{"formula": "aqueous equilibrium [TiCl(OH)(H2O)4]²⁺ + Cl⁻ + H⁺ ⇌ [TiCl2(H2O)4]²⁺ + H2O", "xc": "r²SCAN-D4/SMD//B3LYP-D4 with 12 explicit outer waters", "remark": "not checked against measurements, and ωB97M-V/SMD's mean absolute error on binding constants is 1.8 log units", "log10(Keq) at T = 25 °C": -12.4}
{"formula": "gas-phase reaction MoF6 + cyclo[NHSiH2NHSiH2] → Mo(NHSiH2NHSiH2F)F5", "case": "second reactant: a molecular model of a silazane ring of two Si; surface modeled: silicon nitride", "xc": "r²SCAN-D4//ωB97X-D3(BJ)", "remark": "not checked against measurements; a structure keeps a stray imaginary mode", "activation enthalpy ΔH‡ at 298 K for the singlet pathway from isolated reactants [kJ/mol]": -17.9}
{"formula": "Si–H bond cleavage in the silicon cluster model Si(SiH₃)₂F-H by OH⁻ in aqueous solution", "case": "explicit solvation by 3 further H2O, 1 mol dm⁻³ etchant, by an associative mechanism", "xc": "ωB97M-V/SMD//B3LYP-D4", "remark": "this method missed its lab check; in ωB97M-V/SMD it lies below a neighboring minimum, so is no barrier from that side", "first transition-state Gibbs energy referenced to infinitely separated reactants (silicon–oxygen bond formation and 2 hydrogen transfers, 25 °C) [kJ/mol]": 30.1}
{"formula": "TiCl₄/hydroxylated anatase TiO₂(001), terminal OH density 4.7 nm⁻²", "case": "molecular adsorption, coverage 0.78 nm⁻²", "xc": "r²SCAN+rVV10", "remark": "the real surface's reconstruction is left out; a bond of the surface opens", "net Bader charge of the adsorbate [e]": -0.33, "adsorption-induced vacuum level shift [eV]": -0.02}
{"formula": "near-interface O dangling-bond defect (O bonded to two Hf) with additional H in a-HfO₂/monolayer WSe₂", "case": "1.6 Å from interface 1 on the amorphous HfO₂ side", "xc": "HSE06+D3(BJ)", "remark": "one site in one model", "total spin moment in charge state 0 [μ_B]": 0.00}
{"formula": "bixbyite In₂O₃", "sg": "Ia-3", "case": "Oᵢ-Ti_In associate, charge 0, spin 1/2, on the In site with 6 O at a mean 2.19 Å, about C1 symmetry, nucleus: In with 6 O at 2.13 to 2.21 Å, 2.15 Å from the atom with the most spin", "xc": "DD-PBE0 on HSE06 geometries", "remark": "this charge is never the stable one", "NQCC of ¹¹⁵In [MHz]": 186, "Voronoi atomic spin population ρ [electrons]": -0.005}
{"formula": "HgPd₅P", "sg": "P4/mmm", "case": "after r2SCAN structural relaxation", "xc": "r²SCAN with spin–orbit coupling", "Sharvin conductance per unit area through the (001) plane [×10¹⁵ S/m²]": 0.559, "Sharvin conductance per unit area through the (100) plane [×10¹⁵ S/m²]": 0.496, "Sharvin conductance per unit area through the (110) plane [×10¹⁵ S/m²]": 0.537, "Sharvin conductance per unit area through the (101) plane [×10¹⁵ S/m²]": 0.530, "Sharvin conductance per unit area through the (111) plane [×10¹⁵ S/m²]": 0.537}
{"formula": "cation-deficient wurtzite Al₀.₇₅Sc₀.₂₅N with 4.17% of cation sites vacant to compensate Hf on 12.5% of cation sites", "case": "fully relaxed, single Al₂₈Sc₁₂Hf₆N₄₈ SQS", "xc": "HSE06", "remark": "not checked against measurements", "unit-cell parameter a [Å]": 3.335, "unit-cell parameter c [Å]": 4.830}